First-principles data

formula & space group & method & result \\
\hline
calcium acetylide & I4/mmm & HSE & calculated minimum direct band gap 3.71 eV \\
Rh2Li3Si2 & I-43m & r²SCAN & cell volume per atom 14.1 A^3/atom \\